compound & space group & functional & result \\
\hline
Hf3Zn & Pmm2 & DFT-PBEsol & density of states N(E) averaged over approximately E$_F$ ± 0.2 eV 0.873 states/eV per atom; average Fermi velocity 2.127 10⁵ m/s \\
orthorhombic PdCoGe$_2$ & Pmm2 & DFT-PBEsol & mass per unit volume 9.320 g/cc; average distance from each atom to its closest neighbor 2.437 Å; cell parameter a 3.252 Å; length of lattice vector b 3.370 Å; c lattice constant 5.050 Å; average distance from the Co site to its 10 nearest neighbors 2.644 Å \\